compound  symmetry  theory  reflectance trough wavelength [nm]  R at the reflectance dip [%]
NbZrSc2N4  P2/m  r2SCAN meta-GGA  390  15